Relaxed structures from a DFT study of a Si vacancy near the interface of SiO2 on the polar faces of 4H-SiC (model 3)

They can include metastable forms and reference structures, such as a clean host or a free molecule. Learned potentials proposed many of the starting structures, and made any amorphous part.

A periodic cell (C91H8O62Si118, charge -4), relaxed in r2SCAN:
279
Lattice="11.0972 0 0 -0.4268 11.089 0 -0.2774 0.1456 26.3739" pbc="T T T"
C 4.12 4.497 0.592
C 3.271 7.486 0.573
C 0.032 0.054 0.725
C 8.028 0.791 0.655
C 5.026 1.527 0.68
C 1.955 2.187 0.732
C 10.126 3.014 0.709
C 7.131 3.765 0.663
C 1.151 5.223 0.723
C 6.31 6.71 0.738
C 5.508 9.646 0.657
C 9.296 5.968 0.772
C 0.329 8.175 0.77
C 8.508 8.989 0.804
C 2.412 10.411 0.816
Si 3.712 2.752 1.235
Si 9.768 1.268 1.274
Si 6.732 2.028 1.311
Si 0.723 3.5 1.331
Si 8.849 4.244 1.32
Si 5.848 4.985 1.305
Si 2.86 5.739 1.265
Si 8.028 7.205 1.335
Si 5.012 7.941 1.299
Si 4.184 10.887 1.278
Si -0.107 6.458 1.363
Si 2.024 8.661 1.369
Si 10.227 9.447 1.403
Si 7.172 10.187 1.368
Si 1.623 0.547 1.607
C 3.719 2.76 3.144
C 9.726 1.277 3.181
C 6.725 2.022 3.183
C 0.744 3.499 3.207
C 8.853 4.237 3.196
C 5.857 4.981 3.176
C 2.882 5.731 3.155
C -0.1 6.461 3.23
C 8.014 7.219 3.205
C 5.007 7.942 3.177
C 2.037 8.668 3.238
C 7.162 10.166 3.223
C 4.167 10.887 3.176
C 10.173 9.428 3.262
C 1.611 0.544 3.384
Si 8.437 2.511 3.843
Si 5.434 3.257 3.824
Si 2.455 4.002 3.831
Si 7.577 5.477 3.839
Si 4.58 6.216 3.835
Si 6.722 8.432 3.85
Si 6.296 0.299 3.854
Si 3.34 1.045 3.885
Si 0.31 1.794 3.907
Si 10.564 4.738 3.865
Si 1.608 6.944 3.874
Si 9.723 7.697 3.88
Si 3.739 9.168 3.864
Si 0.764 9.888 3.945
Si 8.877 10.655 3.877
C 6.296 0.295 5.729
C 3.326 1.038 5.749
C 8.434 2.514 5.723
C 5.44 3.256 5.701
C 2.462 4 5.707
C 10.573 4.74 5.737
C 7.582 5.477 5.712
C 4.586 6.216 5.705
C 1.611 6.95 5.74
C 9.717 7.698 5.748
C 6.722 8.429 5.72
C 3.737 9.172 5.737
C 0.318 1.786 5.766
C 0.756 9.903 5.795
C 8.865 10.651 5.75
Si 1.609 0.552 6.42
Si 9.714 1.289 6.397
Si 6.717 2.026 6.366
Si 3.734 2.77 6.377
Si 0.763 3.514 6.399
Si 8.868 4.247 6.375
Si 5.867 4.989 6.359
Si 2.887 5.72 6.404
Si -0.092 6.469 6.402
Si 8.008 7.201 6.379
Si 5.013 7.931 6.382
Si 2.034 8.666 6.421
Si 10.142 9.415 6.422
Si 7.152 10.148 6.382
Si 4.165 10.889 6.4
C 6.714 2.024 8.228
C 3.724 2.761 8.219
C 0.769 3.508 8.249
C 8.879 4.25 8.234
C 5.872 4.99 8.205
C 2.885 5.721 8.248
C 8.014 7.204 8.241
C 5.014 7.929 8.231
C 7.151 10.143 8.248
C 1.603 0.551 8.291
C 9.715 1.286 8.253
C -0.09 6.484 8.254
C 2.023 8.674 8.269
C 10.139 9.423 8.292
C 4.158 10.885 8.261
Si 10.989 0.059 8.938
Si 8.004 0.787 8.87
Si 4.987 1.542 8.897
Si 2.042 2.293 8.93
Si 10.168 3.016 8.903
Si 7.153 3.767 8.858
Si 4.155 4.482 8.93
Si 9.313 5.985 8.903
Si 6.295 6.709 8.874
Si 8.438 8.914 8.925
Si 5.433 9.64 8.907
Si 2.451 10.384 8.941
Si 1.186 5.24 8.975
Si 3.301 7.436 8.976
Si 0.335 8.188 8.95
C 8.001 0.774 10.726
C 7.203 3.76 10.706
C 4.277 4.358 10.684
C 1.017 5.207 10.74
C 6.3 6.715 10.736
C 3.33 7.61 10.743
C 10.977 0.065 10.836
C 4.987 1.499 10.767
C 2.042 2.298 10.823
C 10.161 2.972 10.77
C 9.289 6.008 10.772
C 8.448 8.91 10.825
C 5.469 9.65 10.777
C 2.426 10.427 10.823
C 0.329 8.215 10.853
Si 6.71 2.033 11.27
Si 8.906 4.252 11.308
Si 5.823 4.97 11.282
Si 1.607 0.584 11.436
Si 9.662 1.299 11.414
Si 3.762 2.839 11.445
Si 0.78 3.582 11.413
Si -0.044 6.451 11.439
Si 7.989 7.155 11.424
Si 4.962 7.893 11.372
Si 7.151 10.149 11.375
Si 4.164 10.869 11.386
Si 2.078 8.651 11.466
Si 10.152 9.428 11.498
C 6.712 2.002 13.083
C 8.911 4.266 13.142
C 5.835 4.986 13.108
C 1.596 0.59 13.329
C 9.608 1.304 13.336
C 0.724 3.527 13.328
C 5.013 7.879 13.267
C 7.138 10.124 13.251
C 4.177 10.878 13.284
C -0.072 6.495 13.374
C 8.002 7.119 13.357
C 2.074 8.705 13.441
C 3.783 2.79 13.474
C 10.143 9.46 13.467
Si 6.31 0.341 13.744
Si 0.235 1.808 13.834
Si 8.28 2.662 13.843
Si 6.716 8.362 13.821
Si 3.352 1.04 13.914
Si 5.625 3.309 13.866
Si 10.536 4.773 13.87
Si 7.508 5.268 13.858
Si 4.591 6.126 13.891
Si 3.837 9.143 13.95
C 2.863 5.682 13.964
Si 9.703 7.672 13.989
Si 0.805 9.973 14.039
Si 8.777 10.671 13.973
Si 2.402 3.961 14.132
Si 1.637 6.973 14.097
C 7.16 3.722 15.097
O 6.422 0.559 15.378
O 0.026 1.788 15.46
O 10.284 4.849 15.539
O 5.213 6.034 15.481
H 9.653 7.657 15.476
O 6.733 8.377 15.465
O 3.388 0.833 15.56
O 4.204 9.133 15.619
O 8.46 10.715 15.631
O 0.976 10.218 15.71
O 2.014 3.487 15.77
O 1.425 7.366 15.763
H 7.168 3.733 16.183
Si 7.1 11.122 16.417
Si 0.942 2.542 16.541
Si 5.556 8.793 16.482
Si 2.359 0.125 16.57
Si 4.791 6.131 17.004
Si 10.578 4.835 17.106
Si 1.822 6.768 17.185
O 3.223 6 17.279
O 6.288 10.006 17.303
O 1.603 1.328 17.389
O 7.889 1.228 17.454
O -0.084 3.333 17.54
O 0.709 5.714 17.64
O 5.276 7.595 17.551
O 2.715 10.495 17.804
O 5.468 4.929 17.863
O 9.374 5.492 18.014
O 1.838 7.791 18.474
Si 7.578 1.681 18.934
O 7.006 3.189 19.036
Si 5.696 4.123 19.215
Si 9.642 6.247 19.426
Si 2.571 10.511 19.398
O 10.499 7.64 19.464
O 4.447 3.176 19.649
O 6.516 0.691 19.689
Si 0.915 8.193 19.728
O 8.967 1.622 19.783
O 3.83 9.613 19.928
O 1.16 9.807 19.86
O 8.179 6.633 20.001
O 3.061 0.916 20.067
O 5.971 5.194 20.407
O 10.417 5.16 20.378
O 5.897 7.864 20.52
Si 3.834 2.162 20.756
Si 6.78 6.537 20.785
Si 4.779 8.921 21.027
O 1.339 7.616 21.205
Si 6.268 0.595 21.293
Si 9.03 1.69 21.383
O 5.012 1.529 21.683
O 5.582 10.15 21.748
O 2.907 3.023 21.764
Si 10.351 4.482 21.832
O 9.4 3.18 21.853
O 10.112 0.658 21.988
O 7.589 1.226 21.989
O 3.822 8.102 22.036
O 2.785 5.681 22.092
Si 2.469 7.263 22.302
O 7.13 6.405 22.369
O 0.689 4.118 22.458
Si 2.293 4.235 22.63
O 9.657 5.551 22.806
O 8.741 9.637 23.241
Si 8.262 6.002 23.437
Si 9.495 11.062 23.435
O 2.02 7.59 23.861
O -0.131 11.031 24.096
O 2.71 4.179 24.207
O 8.675 7.288 24.303
O 9.019 0.838 24.444
Si 8.056 8.748 24.413
O 7.756 4.915 24.487
O 6.45 8.622 24.495
O 7.14 2.433 24.647
O 5.278 4.13 24.592
O 5.96 11.103 24.647
O 4.077 6.4 24.737
O 3.966 9.105 24.665
Si 3.919 4.82 25.114
Si 3.173 7.728 25.057
Si 7.587 0.996 25.189
Si 6.753 3.876 25.2
Si 5.386 9.675 25.189
Si 0.816 0.395 25.557
O 1.358 1.969 25.677
O 8.53 9.454 25.772
O 1.743 10.551 25.759
H 4.756 1.657 25.956
H 9.881 3.182 25.985
H 0.82 5.363 25.999
H 6.05 6.85 26.017
H 0.051 8.333 26.047
H 9.058 6.121 26.059

A periodic cell (C91H8O62Si118, charge -3, net moment 1 μB), relaxed in r2SCAN:
279
Lattice="11.0972 0 0 -0.4268 11.089 0 -0.2774 0.1456 26.3739" pbc="T T T"
C 4.122 4.497 0.591
C 3.273 7.485 0.574
C 0.034 0.054 0.726
C 8.029 0.79 0.655
C 5.027 1.526 0.68
C 1.956 2.186 0.732
C 10.127 3.013 0.709
C 7.133 3.765 0.663
C 1.152 5.222 0.724
C 6.311 6.71 0.739
C 5.509 9.646 0.658
C 9.297 5.967 0.774
C 0.331 8.174 0.772
C 8.509 8.988 0.803
C 2.413 10.41 0.818
Si 3.713 2.751 1.229
Si 9.77 1.267 1.27
Si 6.734 2.028 1.306
Si 0.724 3.499 1.327
Si 8.849 4.243 1.316
Si 5.849 4.984 1.3
Si 2.862 5.739 1.26
Si 8.029 7.205 1.332
Si 5.013 7.941 1.295
Si 4.186 10.886 1.274
Si -0.106 6.457 1.36
Si 2.026 8.659 1.366
Si 10.228 9.447 1.4
Si 7.173 10.186 1.364
Si 1.624 0.545 1.605
C 3.72 2.76 3.144
C 9.727 1.276 3.181
C 6.726 2.021 3.182
C 0.745 3.498 3.208
C 8.854 4.236 3.197
C 5.858 4.981 3.176
C 2.883 5.731 3.156
C -0.099 6.46 3.231
C 8.016 7.218 3.206
C 5.008 7.942 3.178
C 2.038 8.667 3.24
C 7.163 10.165 3.223
C 4.167 10.887 3.177
C 10.175 9.427 3.263
C 1.612 0.543 3.386
Si 6.298 0.298 3.849
Si 8.438 2.51 3.837
Si 5.435 3.256 3.817
Si 2.456 4.001 3.824
Si 7.578 5.476 3.834
Si 4.581 6.216 3.828
Si 6.724 8.432 3.845
Si 3.341 1.045 3.88
Si 0.31 1.792 3.902
Si 10.565 4.737 3.86
Si 1.609 6.944 3.869
Si 9.725 7.697 3.876
Si 3.741 9.168 3.859
Si 0.765 9.887 3.941
Si 8.878 10.653 3.872
C 6.298 0.294 5.729
C 8.435 2.513 5.723
C 5.44 3.255 5.7
C 2.461 3.999 5.708
C 10.574 4.739 5.737
C 7.582 5.476 5.713
C 4.587 6.217 5.705
C 1.611 6.95 5.741
C 9.719 7.696 5.75
C 6.724 8.429 5.721
C 3.739 9.172 5.738
C 3.327 1.039 5.75
C 0.319 1.784 5.766
C 0.758 9.902 5.797
C 8.867 10.649 5.75
Si 5.868 4.988 6.347
Si 1.609 0.55 6.414
Si 9.714 1.286 6.391
Si 6.719 2.024 6.357
Si 3.735 2.769 6.366
Si 0.761 3.511 6.392
Si 8.868 4.246 6.367
Si 2.885 5.722 6.388
Si -0.093 6.466 6.398
Si 8.01 7.201 6.373
Si 5.016 7.934 6.375
Si 2.037 8.667 6.416
Si 10.143 9.414 6.418
Si 7.154 10.147 6.377
Si 4.167 10.889 6.393
C 6.715 2.022 8.225
C 3.725 2.763 8.221
C 8.877 4.25 8.232
C 5.869 4.989 8.205
C 2.88 5.726 8.247
C 8.016 7.202 8.24
C 5.017 7.931 8.231
C 7.153 10.142 8.247
C 1.604 0.55 8.291
C 9.715 1.284 8.252
C 0.767 3.505 8.25
C -0.087 6.479 8.256
C 2.027 8.672 8.271
C 10.143 9.419 8.292
C 4.158 10.887 8.26
Si 7.155 3.763 8.844
Si 10.988 0.056 8.936
Si 8.005 0.785 8.865
Si 4.99 1.539 8.883
Si 2.036 2.288 8.927
Si 10.161 3.012 8.897
Si 4.145 4.492 8.873
Si 9.313 5.984 8.899
Si 6.301 6.715 8.868
Si 8.441 8.915 8.923
Si 5.437 9.646 8.902
Si 2.451 10.384 8.937
Si 1.181 5.232 8.967
Si 3.31 7.442 8.968
Si 0.337 8.186 8.95
C 7.996 0.778 10.724
C 7.174 3.765 10.698
C 4.274 4.356 10.679
C 1.044 5.193 10.746
C 6.309 6.728 10.735
C 3.343 7.583 10.747
C 10.974 0.063 10.836
C 4.979 1.529 10.759
C 2.028 2.289 10.826
C 10.144 2.975 10.767
C 9.3 6.003 10.771
C 8.45 8.912 10.826
C 5.464 9.666 10.774
C 2.431 10.417 10.821
C 0.335 8.209 10.856
Si 6.708 2.033 11.273
Si 8.896 4.256 11.312
Si 5.852 5.005 11.304
Si 1.6 0.567 11.441
Si 9.658 1.297 11.417
Si 0.762 3.571 11.421
Si -0.033 6.448 11.45
Si 8.005 7.161 11.43
Si 4.971 7.908 11.38
Si 7.152 10.151 11.379
Si 4.158 10.88 11.39
Si 3.725 2.808 11.483
Si 2.082 8.64 11.477
Si 10.154 9.426 11.504
C 6.705 2.005 13.082
C 8.901 4.268 13.142
C 5.825 4.991 13.115
C 1.592 0.587 13.329
C 9.602 1.304 13.336
C 0.715 3.525 13.329
C 5.014 7.883 13.27
C 7.136 10.125 13.252
C 4.175 10.885 13.284
C -0.07 6.492 13.378
C 8.003 7.12 13.36
C 2.075 8.702 13.442
C 3.772 2.79 13.473
C 10.143 9.459 13.47
Si 6.309 0.342 13.75
Si 0.229 1.804 13.84
Si 8.275 2.663 13.845
Si 6.717 8.366 13.829
Si 3.344 1.035 13.923
Si 5.623 3.309 13.872
Si 10.528 4.772 13.879
Si 7.505 5.272 13.868
Si 4.586 6.134 13.909
C 2.861 5.679 13.953
Si 9.705 7.673 13.997
Si 3.838 9.147 13.956
Si 0.804 9.97 14.046
Si 8.774 10.67 13.98
Si 2.388 3.962 14.144
Si 1.637 6.973 14.11
C 7.152 3.726 15.098
O 6.426 0.569 15.378
O 0.021 1.784 15.461
O 10.268 4.847 15.539
O 5.213 6.035 15.486
H 9.658 7.655 15.481
O 6.731 8.376 15.468
O 3.385 0.836 15.563
O 4.207 9.14 15.617
O 8.456 10.716 15.631
O 0.98 10.217 15.71
O 2.005 3.483 15.767
O 1.431 7.368 15.764
H 7.157 3.733 16.183
Si 7.1 11.13 16.425
Si 0.933 2.54 16.547
Si 5.555 8.797 16.489
Si 2.359 0.124 16.581
Si 4.792 6.131 17.015
Si 10.567 4.837 17.111
Si 1.821 6.767 17.192
O 3.222 5.996 17.269
O 6.285 10.012 17.302
O 1.6 1.329 17.389
O 7.891 1.236 17.454
O -0.096 3.332 17.535
O 0.709 5.708 17.625
O 5.27 7.599 17.552
O 2.717 10.494 17.806
O 5.471 4.929 17.864
O 9.369 5.499 18.014
O 1.837 7.786 18.477
Si 7.582 1.685 18.941
O 7.01 3.194 19.033
Si 5.698 4.123 19.221
Si 9.637 6.25 19.433
Si 2.575 10.511 19.404
O 10.5 7.639 19.46
O 4.449 3.175 19.646
O 6.52 0.692 19.689
Si 0.913 8.193 19.733
O 8.972 1.626 19.783
O 3.834 9.611 19.926
O 1.162 9.806 19.856
O 8.176 6.635 20.004
O 3.064 0.917 20.065
O 5.97 5.195 20.409
O 10.415 5.158 20.374
O 5.894 7.864 20.522
Si 3.837 2.163 20.757
Si 6.777 6.539 20.792
Si 4.78 8.923 21.032
O 1.337 7.615 21.207
Si 6.271 0.595 21.294
Si 9.034 1.691 21.385
O 5.016 1.532 21.681
O 5.582 10.151 21.75
O 2.909 3.024 21.764
Si 10.353 4.483 21.831
O 9.402 3.181 21.856
O 10.116 0.657 21.989
O 7.593 1.225 21.989
O 3.819 8.108 22.041
O 2.789 5.683 22.093
Si 2.469 7.263 22.304
O 7.129 6.406 22.375
O 0.691 4.121 22.456
Si 2.294 4.237 22.628
O 9.658 5.556 22.802
O 8.742 9.636 23.242
Si 8.265 6.002 23.438
Si 9.498 11.06 23.433
O 2.02 7.589 23.864
O -0.129 11.027 24.097
O 2.711 4.18 24.208
O 8.677 7.286 24.309
O 9.024 0.835 24.447
Si 8.058 8.746 24.413
O 7.763 4.914 24.49
O 6.452 8.62 24.5
O 7.143 2.433 24.648
O 5.28 4.13 24.593
O 5.961 11.103 24.649
O 4.081 6.401 24.741
O 3.966 9.106 24.669
Si 3.921 4.82 25.109
Si 3.174 7.728 25.054
Si 7.59 0.994 25.186
Si 6.757 3.876 25.195
Si 5.387 9.675 25.186
Si 0.818 0.393 25.554
O 1.36 1.967 25.679
O 8.533 9.453 25.774
O 1.744 10.549 25.762
H 4.757 1.655 25.956
H 9.882 3.181 25.985
H 0.821 5.364 25.999
H 6.051 6.851 26.018
H 0.052 8.332 26.048
H 9.06 6.122 26.061

A periodic cell (C91H8O62Si118, charge -2), relaxed in r2SCAN:
279
Lattice="11.0972 0 0 -0.4268 11.089 0 -0.2774 0.1456 26.3739" pbc="T T T"
C 4.123 4.497 0.59
C 3.274 7.485 0.575
C 0.036 0.053 0.727
C 8.031 0.79 0.654
C 5.029 1.526 0.68
C 1.958 2.186 0.732
C 10.128 3.013 0.709
C 7.133 3.764 0.662
C 1.154 5.222 0.724
C 6.313 6.71 0.739
C 5.51 9.646 0.659
C 9.298 5.967 0.774
C 0.332 8.174 0.771
C 8.51 8.987 0.803
C 2.414 10.41 0.819
Si 3.715 2.751 1.224
Si 9.771 1.265 1.265
Si 6.735 2.027 1.301
Si 0.725 3.499 1.322
Si 8.849 4.243 1.311
Si 5.85 4.983 1.295
Si 2.864 5.739 1.255
Si 8.03 7.205 1.329
Si 5.014 7.941 1.291
Si 4.188 10.885 1.269
Si -0.105 6.457 1.355
Si 2.027 8.659 1.361
Si 10.229 9.447 1.395
Si 7.174 10.186 1.36
Si 1.624 0.545 1.603
C 3.721 2.759 3.144
C 9.728 1.276 3.182
C 6.727 2.021 3.182
C 0.746 3.498 3.208
C 8.855 4.236 3.196
C 5.859 4.98 3.175
C 2.884 5.73 3.156
C -0.098 6.459 3.231
C 8.017 7.217 3.207
C 5.01 7.941 3.178
C 2.039 8.666 3.24
C 7.164 10.165 3.224
C 4.169 10.887 3.177
C 10.176 9.426 3.264
C 1.613 0.543 3.387
Si 6.299 0.298 3.843
Si 8.439 2.509 3.831
Si 5.436 3.256 3.811
Si 2.457 4 3.818
Si 7.579 5.476 3.828
Si 4.583 6.215 3.822
Si 6.725 8.432 3.84
Si 3.342 1.045 3.875
Si 0.311 1.792 3.897
Si 10.566 4.736 3.853
Si 1.61 6.944 3.861
Si 9.726 7.696 3.87
Si 3.742 9.168 3.852
Si 0.766 9.886 3.935
Si 8.879 10.653 3.867
C 6.299 0.294 5.728
C 3.328 1.039 5.75
C 8.436 2.512 5.722
C 5.441 3.255 5.7
C 2.462 3.999 5.708
C 10.574 4.738 5.737
C 7.583 5.476 5.712
C 4.587 6.216 5.705
C 1.611 6.95 5.741
C 6.725 8.428 5.721
C 3.74 9.172 5.738
C 0.32 1.784 5.767
C 9.721 7.695 5.75
C 0.759 9.901 5.798
C 8.869 10.648 5.751
Si 5.869 4.987 6.34
Si 1.611 0.55 6.406
Si 9.714 1.285 6.385
Si 6.72 2.024 6.351
Si 3.736 2.769 6.359
Si 0.76 3.51 6.382
Si 8.867 4.244 6.359
Si 2.887 5.721 6.372
Si -0.093 6.465 6.387
Si 8.011 7.2 6.367
Si 5.018 7.934 6.365
Si 2.038 8.667 6.406
Si 10.144 9.413 6.412
Si 7.156 10.147 6.37
Si 4.169 10.891 6.385
C 6.716 2.022 8.223
C 3.724 2.763 8.219
C 8.876 4.249 8.23
C 5.87 4.99 8.205
C 2.884 5.724 8.248
C 8.019 7.202 8.24
C 5.02 7.932 8.231
C 7.155 10.141 8.247
C 1.605 0.548 8.29
C 9.716 1.282 8.251
C 0.766 3.504 8.25
C -0.086 6.476 8.258
C 2.031 8.672 8.273
C 10.146 9.417 8.293
C 4.159 10.888 8.257
Si 7.154 3.761 8.84
Si 10.989 0.055 8.933
Si 8.005 0.785 8.861
Si 4.992 1.541 8.879
Si 2.039 2.283 8.921
Si 10.156 3.009 8.886
Si 4.154 4.484 8.877
Si 1.184 5.229 8.932
Si 9.311 5.98 8.889
Si 6.306 6.712 8.863
Si 3.315 7.44 8.933
Si 0.337 8.188 8.948
Si 8.443 8.914 8.921
Si 5.44 9.651 8.891
Si 2.455 10.388 8.928
C 7.996 0.777 10.724
C 7.171 3.763 10.697
C 4.254 4.375 10.68
C 1.029 5.187 10.743
C 6.321 6.722 10.735
C 3.35 7.599 10.741
C 10.975 0.062 10.836
C 4.979 1.532 10.758
C 2.033 2.28 10.826
C 10.144 2.986 10.761
C 9.316 5.993 10.767
C 8.452 8.91 10.827
C 5.452 9.664 10.769
C 2.441 10.405 10.817
C 0.336 8.21 10.862
Si 6.709 2.032 11.276
Si 8.89 4.255 11.318
Si 5.84 5 11.306
Si 1.598 0.559 11.446
Si 9.659 1.295 11.421
Si 0.762 3.542 11.442
Si 8.015 7.162 11.437
Si 4.999 7.906 11.398
Si 7.153 10.148 11.382
Si 4.159 10.884 11.396
Si 3.729 2.82 11.486
Si -0.04 6.471 11.48
Si 2.062 8.647 11.506
Si 10.149 9.431 11.512
C 6.704 2.006 13.084
C 8.898 4.268 13.144
C 5.821 4.991 13.116
C 1.592 0.585 13.33
C 9.601 1.305 13.337
C 0.711 3.524 13.333
C 5.013 7.882 13.273
C 7.133 10.124 13.252
C 4.174 10.886 13.286
C -0.073 6.493 13.389
C 8.004 7.118 13.363
C 2.074 8.703 13.449
C 3.77 2.794 13.474
C 10.141 9.46 13.475
Si 6.309 0.343 13.757
Si 0.226 1.8 13.848
Si 6.719 8.365 13.838
Si 3.343 1.036 13.929
Si 8.271 2.662 13.851
Si 5.622 3.308 13.877
Si 10.52 4.77 13.891
Si 7.501 5.271 13.874
C 2.852 5.682 13.936
Si 4.586 6.131 13.919
Si 9.7 7.677 14.009
Si 3.84 9.151 13.965
Si 8.77 10.672 13.987
Si 1.634 6.976 14.13
Si 0.8 9.975 14.059
Si 2.386 3.96 14.152
C 7.149 3.726 15.1
O 6.427 0.571 15.38
O 0.02 1.785 15.464
O 10.262 4.847 15.542
O 5.202 6.03 15.488
H 9.657 7.656 15.492
O 6.729 8.369 15.472
O 3.384 0.835 15.563
O 4.21 9.139 15.616
O 8.452 10.717 15.631
O 0.982 10.221 15.714
O 2.001 3.487 15.764
O 1.432 7.372 15.771
H 7.152 3.734 16.186
Si 7.099 11.135 16.435
Si 5.556 8.795 16.498
Si 2.363 0.126 16.591
Si 0.929 2.543 16.555
Si 4.789 6.126 17.024
Si 10.559 4.84 17.12
Si 1.818 6.769 17.205
O 3.217 5.994 17.259
O 6.284 10.012 17.302
O 1.602 1.334 17.39
O 7.893 1.24 17.456
O -0.104 3.333 17.534
O 0.708 5.704 17.619
O 5.267 7.596 17.552
O 2.719 10.494 17.809
O 5.469 4.924 17.863
O 9.364 5.507 18.013
O 1.836 7.785 18.483
Si 7.584 1.689 18.947
O 7.011 3.197 19.028
Si 5.698 4.121 19.226
Si 9.631 6.254 19.439
Si 2.575 10.511 19.412
O 10.498 7.641 19.457
O 4.448 3.173 19.643
O 6.521 0.693 19.688
Si 0.908 8.196 19.74
O 8.975 1.629 19.784
O 3.833 9.609 19.926
O 1.158 9.809 19.854
O 8.17 6.64 20.005
O 3.063 0.919 20.064
O 5.967 5.197 20.409
O 10.411 5.157 20.37
O 5.888 7.863 20.522
Si 3.837 2.164 20.76
Si 6.773 6.541 20.796
Si 4.777 8.923 21.037
O 1.332 7.618 21.211
Si 6.272 0.595 21.296
Si 9.037 1.693 21.387
O 5.017 1.532 21.681
O 2.909 3.026 21.764
Si 10.351 4.485 21.831
O 5.582 10.152 21.751
O 9.4 3.183 21.857
O 10.119 0.659 21.988
O 7.595 1.224 21.989
O 3.814 8.111 22.045
O 2.787 5.685 22.093
Si 2.465 7.264 22.306
O 7.125 6.408 22.378
O 0.689 4.123 22.454
Si 2.292 4.239 22.627
O 9.657 5.56 22.797
O 8.743 9.636 23.242
Si 8.265 6.004 23.437
Si 9.5 11.059 23.431
O 2.017 7.587 23.868
O -0.126 11.024 24.096
O 2.709 4.182 24.208
O 8.678 7.285 24.313
O 9.029 0.834 24.449
Si 8.06 8.746 24.413
O 7.766 4.916 24.492
O 6.454 8.62 24.503
O 7.146 2.432 24.648
O 5.281 4.129 24.593
O 5.962 11.104 24.65
O 4.084 6.403 24.743
O 3.966 9.107 24.671
Si 3.921 4.821 25.104
Si 3.175 7.728 25.051
Si 7.593 0.994 25.181
Si 6.758 3.877 25.191
Si 5.388 9.675 25.183
Si 0.821 0.392 25.551
O 1.362 1.966 25.681
O 8.536 9.452 25.776
O 1.746 10.548 25.764
H 4.759 1.655 25.955
H 9.884 3.18 25.985
H 0.823 5.362 25.999
H 6.053 6.852 26.019
H 0.053 8.331 26.048
H 9.058 6.125 26.06
